crystal	space group	case	method	remark	result
Pb4TeSSe2	I4/mmm	-	r²SCAN+rVV10	-	calculated lowest direct bandgap 0.306 eV
hexagonal TaNbC2	P-6m2	sulfur replacing carbon (next to 3 Nb and 2 Ta), 1-in-16 replacement	revPBE	doubtful: it includes the strain energy of another functional's geometry	ΔE_sub 1.43 eV
rhombohedral AlInO3	R3c	-	MACE-MPA-0 (machine-learned potential)	-	shear modulus (VRH average) 91.25 GPa; Young's modulus E in the Hill approximation 231.6 GPa; C11 344.3 GPa; C12 148.2 GPa; C13 84.69 GPa; C33 231.5 GPa
tetragonal Li3PS4 (lithium orthothiophosphate)	I-42m	(100) facet, 5.5 Å thick film	PW91	doubtful: it includes the strain energy of another functional's geometry	surface energy γ 0.43 J m-2
trigonal PdNiSeTe	P3m1	-	PET-OMat-S (machine-learned potential)	without LO-TO splitting	highest optical phonon frequency at Γ 192 cm-1
TiCrBr3Cl3	-	2D form	LDA	-	maximum atom-resolved spin moment 3.393 μ_B
hexagonal TaVN2 (11-20)	P-6m2	7.1 Å thick film	PBEsol	-	surface energy γ 3.29 J m-2
hexagonal TaMo3S8	P-6m2	-	rVV10	-	D(E) averaged from about 0.4 eV below to about 0.4 eV above E_F 0.185 states/eV per atom